First-principles data

| formula | case | functional | remark | result |
|---|---|---|---|---|
| F-43m 3C-SiC with P impurities filling 3.12% of the C sites (N_P = 1.5×10²¹ cm⁻³) | periodic array of neutral dopants, at the undoped r2SCAN lattice, no spin-orbit coupling | LAK on r²SCAN geometries | the same calculation in HSE06 missed its lab check | calculated change in the band gap (undoped host with as many electrons in jellium) -0.051 eV; optical effective mass (undoped host with as many electrons in jellium) 0.377 m_e; unscreened plasma energy (undoped host with as many electrons in jellium) 2.35 eV |
| 2H-WSe2 (P63/mmc) substitutionally doped with niobium to 5.0×10²⁰ cm⁻³ (3.12% of the tungsten sites) | bulk layered crystal, periodic array of neutral dopants, at the undoped r2SCAN+rVV10 lattice, no spin-orbit coupling | TASK on r²SCAN+rVV10 geometries | the same calculation in HSE06 missed its lab check | calculated change in the band gap (undoped host with as many holes in jellium) 0.003 eV |
| InAs:Mg (F-43m, N_Mg = 2.8×10²⁰ cm⁻³, 1.56% of In sites) | periodic array of neutral dopants, at the undoped r2SCAN+rVV10 lattice, no spin-orbit coupling | TASK on r²SCAN geometries | the same calculation in HSE06 missed its lab check | calculated change in the band gap (undoped host with as many holes in jellium) 0.006 eV; rise of the absorption edge (undoped host with as many holes in jellium) 0.251 eV; optical effective mass (undoped host with as many holes in jellium) 0.452 m_e; unscreened plasma energy (undoped host with as many holes in jellium) 0.920 eV |
| Si3Ge (P-4m2) at a substitutional Sb doping level of 1.5×10²¹/cm³ (4.17% of Si positions) | ordered alloy, periodic array of neutral dopants, site beside 2 Si and 2 Ge, at the undoped r2SCAN lattice, site symmetry mm2, no spin-orbit coupling | HSE06 on r²SCAN geometries | this method missed its lab check; another form is close in energy, and other methods may prefer it | calculated change in the band gap (undoped host with as many electrons in jellium) -0.058 eV |
| ZnO (space group P63mc) doped with 2.6×10²¹ cm⁻³ Mo (6.25% of the Zn sublattice) | periodic array of neutral dopants, at the undoped r2SCAN lattice, no spin-orbit coupling | r²SCAN | the same calculation in HSE06 missed its lab check | calculated change in the band gap (undoped host with as many electrons in jellium) -0.057 eV; rise of the absorption edge (undoped host with as many electrons in jellium) 1.958 eV; optical effective mass (undoped host with as many electrons in jellium) 0.583 m_e; unscreened plasma energy (undoped host with as many electrons in jellium) 2.50 eV |
| GaAs (F-43m) with Ge on 3.12% of the Ga sites (6.9×10²⁰ cm⁻³) | periodic array of neutral dopants, at the undoped r2SCAN lattice, no spin-orbit coupling | LAK on r²SCAN geometries | the same calculation in HSE06 missed its lab check | calculated change in the band gap (undoped host with as many electrons in jellium) -0.007 eV |
| zinc-blende SiC (3C, F-43m) containing 7.6×10²⁰ Al atoms/cm³ in place of 1.56% of the Si atoms | periodic array of neutral dopants, at the undoped r2SCAN lattice, no spin-orbit coupling | HSE06 on r²SCAN geometries | this method missed its lab check | calculated change in the band gap (undoped host with as many holes in jellium) -0.006 eV; optical effective mass (undoped host with as many holes in jellium) 0.659 m_e; unscreened plasma energy (undoped host with as many holes in jellium) 1.26 eV |
| Si3Ge (P-4m2) at a substitutional B doping level of 1.5×10²¹/cm³ (12.5% of Ge positions) | ordered alloy, periodic array of neutral dopants, at the undoped r2SCAN lattice, no spin-orbit coupling | r²SCAN | the same calculation in HSE06 missed its lab check | calculated change in the band gap (undoped host with as many holes in jellium) 0.032 eV; optical effective mass (undoped host with as many holes in jellium) 0.376 m_e; unscreened plasma energy (undoped host with as many holes in jellium) 2.35 eV |
| ZnO (space group P6_3mc) doped with 8.8×10²⁰ cm⁻³ of H replacing 2.08% of the O atoms | periodic array of neutral dopants, at the undoped r2SCAN lattice, site symmetry 3m, no spin-orbit coupling | r²SCAN | the same calculation in HSE06 missed its lab check; another form is close in energy, and other methods may prefer it | calculated change in the band gap (undoped host with as many electrons in jellium) -0.018 eV; rise of the absorption edge (undoped host with as many electrons in jellium) 1.162 eV; optical effective mass (undoped host with as many electrons in jellium) 0.437 m_e; unscreened plasma energy (undoped host with as many electrons in jellium) 1.67 eV |
| GaAs:S (F-43m, N_S = 8.1×10²⁰ cm⁻³, 3.7% of As sites) | periodic array of neutral dopants, at the undoped r2SCAN lattice, no spin-orbit coupling | TASK on r²SCAN geometries | the same calculation in HSE06 missed its lab check | calculated change in the band gap (undoped host with as many electrons in jellium) -0.015 eV |
| 2H-MoS2 (P63/mmc) substitutionally doped with arsenic to 3.7×10²⁰ cm⁻³ (1% of the sulfur sites) | bulk layered crystal, periodic array of neutral dopants, at the undoped r2SCAN+rVV10 lattice, no spin-orbit coupling | r²SCAN on r²SCAN+rVV10 geometries | the same calculation in HSE06 missed its lab check | calculated change in the band gap (undoped host with as many holes in jellium) 0.004 eV; optical effective mass (undoped host with as many holes in jellium) 0.787 m_e; unscreened plasma energy (undoped host with as many holes in jellium) 0.804 eV |
| 4H-SiC (P63mc) with As on 2.78% of the Si sites (1.3×10²¹ cm⁻³) | periodic array of neutral dopants, site beside 4 C (quasi-cubic), at the undoped r2SCAN lattice, site symmetry 3m, no spin-orbit coupling | TASK on r²SCAN geometries | the same calculation in HSE06 missed its lab check; another form is close in energy, and other methods may prefer it | calculated change in the band gap (undoped host with as many electrons in jellium) -0.035 eV; optical effective mass (undoped host with as many electrons in jellium) 0.427 m_e; unscreened plasma energy (undoped host with as many electrons in jellium) 2.08 eV |
| ZnO (space group P63mc) doped with 1.2×10²¹ cm⁻³ B (2.78% of the Zn sublattice) | periodic array of neutral dopants, at the undoped r2SCAN lattice, no spin-orbit coupling | LAK on r²SCAN geometries | the same calculation in HSE06 missed its lab check | calculated change in the band gap (undoped host with as many electrons in jellium) -0.009 eV; rise of the absorption edge (undoped host with as many electrons in jellium) 1.313 eV; optical effective mass (undoped host with as many electrons in jellium) 0.469 m_e; unscreened plasma energy (undoped host with as many electrons in jellium) 1.86 eV |
| Ge-doped InGaZnO4 (R3m, 6.25% of In sites, 7.7×10²⁰ cm⁻³) | crystal with Ga and Zn in separate layers, periodic array of neutral dopants, at the undoped r2SCAN lattice, no spin-orbit coupling | r²SCAN | the same calculation in HSE06 missed its lab check | calculated change in the band gap (undoped host with as many electrons in jellium) -0.001 eV; rise of the absorption edge (undoped host with as many electrons in jellium) 1.007 eV; optical effective mass (undoped host with as many electrons in jellium) 0.390 m_e; unscreened plasma energy (undoped host with as many electrons in jellium) 1.65 eV |
| GaN (space group P63mc) doped with 1.2×10²¹ cm⁻³ O (2.78% of the N sublattice) | periodic array of neutral dopants, at the undoped r2SCAN lattice, no spin-orbit coupling | TASK on r²SCAN geometries | the same calculation in HSE06 missed its lab check | calculated change in the band gap (undoped host with as many electrons in jellium) -0.045 eV; rise of the absorption edge (undoped host with as many electrons in jellium) 1.480 eV; optical effective mass (undoped host with as many electrons in jellium) 0.444 m_e; unscreened plasma energy (undoped host with as many electrons in jellium) 1.95 eV |
| InAs:C (F-43m, N_C = 2.8×10²⁰ cm⁻³, 1.56% of As sites) | periodic array of neutral dopants, at the undoped r2SCAN+rVV10 lattice, no spin-orbit coupling | LAK on r²SCAN geometries | the same calculation in HSE06 missed its lab check | calculated change in the band gap (undoped host with as many holes in jellium) 0.002 eV; rise of the absorption edge (undoped host with as many holes in jellium) 0.242 eV; optical effective mass (undoped host with as many holes in jellium) 0.483 m_e; unscreened plasma energy (undoped host with as many holes in jellium) 0.890 eV |
| SiGe (F-43m) with 6.25% of the Si atoms replaced by Ga (1.5×10²¹ cm⁻³) | ordered alloy, periodic array of neutral dopants, at the undoped r2SCAN lattice, no spin-orbit coupling | TASK on r²SCAN geometries | the same calculation in HSE06 missed its lab check | calculated change in the band gap (undoped host with as many holes in jellium) 0.035 eV; optical effective mass (undoped host with as many holes in jellium) 0.322 m_e; unscreened plasma energy (undoped host with as many holes in jellium) 2.50 eV |
| 2H-MoSe2 (P63/mmc) substitutionally doped with vanadium to 3.2×10²⁰ cm⁻³ (2% of the molybdenum sites) | bulk layered crystal, periodic array of neutral dopants, at the undoped r2SCAN+rVV10 lattice, no spin-orbit coupling | LAK on r²SCAN+rVV10 geometries | the same calculation in HSE06 missed its lab check | calculated change in the band gap (undoped host with as many holes in jellium) 0.001 eV; optical effective mass (undoped host with as many holes in jellium) 0.945 m_e; unscreened plasma energy (undoped host with as many holes in jellium) 0.686 eV |
| SiGe:B (F-43m, N_B = 8.7×10²⁰ cm⁻³, 3.7% of Ge sites) | ordered alloy, periodic array of neutral dopants, at the undoped r2SCAN lattice, no spin-orbit coupling | LAK on r²SCAN geometries | the same calculation in HSE06 missed its lab check | calculated change in the band gap (undoped host with as many holes in jellium) 0.018 eV; optical effective mass (undoped host with as many holes in jellium) 0.343 m_e; unscreened plasma energy (undoped host with as many holes in jellium) 1.87 eV |
| bulk Si (Fd-3m) containing Ga_Si defects at a site fraction of 1.85% (9.2×10²⁰ cm⁻³) | periodic array of neutral dopants, at the undoped r2SCAN lattice, no spin-orbit coupling | r²SCAN | the same calculation in HSE06 missed its lab check | calculated change in the band gap (undoped host with as many holes in jellium) 0.019 eV; optical effective mass (undoped host with as many holes in jellium) 0.373 m_e; unscreened plasma energy (undoped host with as many holes in jellium) 1.84 eV |
| InP:S (F-43m, N_S = 7.3×10²⁰ cm⁻³, 3.7% of P sites) | periodic array of neutral dopants, at the undoped r2SCAN+rVV10 lattice, no spin-orbit coupling | LAK on r²SCAN geometries | the same calculation in HSE06 missed its lab check | calculated change in the band gap (undoped host with as many electrons in jellium) -0.006 eV |
| Si3Ge (P-4m2) at a substitutional In doping level of 1.5×10²¹/cm³ (12.5% of Ge positions) | ordered alloy, periodic array of neutral dopants, at the undoped r2SCAN lattice, no spin-orbit coupling | HSE06 on r²SCAN geometries | this method missed its lab check | calculated change in the band gap (undoped host with as many holes in jellium) -0.002 eV; optical effective mass (undoped host with as many holes in jellium) 0.374 m_e; unscreened plasma energy (undoped host with as many holes in jellium) 2.36 eV |
| boron-doped 4H-SiC (P6_3mc) containing 1.0×10²¹ cm⁻³ of substitutional B_C (2.08% of that sublattice) | periodic array of neutral dopants, site beside 4 Si (quasi-cubic), at the undoped r2SCAN lattice, site symmetry 3m, no spin-orbit coupling | TASK on r²SCAN geometries | the same calculation in HSE06 missed its lab check; another form is close in energy, and other methods may prefer it | calculated change in the band gap (undoped host with as many holes in jellium) 0.027 eV; optical effective mass (undoped host with as many holes in jellium) 1.02 m_e; unscreened plasma energy (undoped host with as many holes in jellium) 1.16 eV |
| Si (Fd-3m) with Sb on 1.56% of the Si sites (7.7×10²⁰ cm⁻³) | periodic array of neutral dopants, at the undoped r2SCAN lattice, no spin-orbit coupling | r²SCAN | the same calculation in HSE06 missed its lab check | calculated change in the band gap (undoped host with as many electrons in jellium) -0.008 eV; optical effective mass (undoped host with as many electrons in jellium) 0.361 m_e; unscreened plasma energy (undoped host with as many electrons in jellium) 1.72 eV |